Calculated properties

crystal; system; functional; remark; infrared intensity (per cell, summed over both in-plane directions) [km/mol]
a-SiO2 (4.1 OH/nm²); "band of the Si-O stretch of OH bonded to Si (mixed with the motion of the slab's own bonds; the lower in wavenumber of 2 such; one mode per cell) at the reacting site before the step O-H* + O-HfI3* → (O)2HfI2* + HI (earlier: HfI4 binds at O-H and loses I as HI), simulation cell of 1.5 nm²"; DFT (PBEsol); "not checked against measurements; one small patch, and a learned potential made the glass; rough, from few k-points"; 170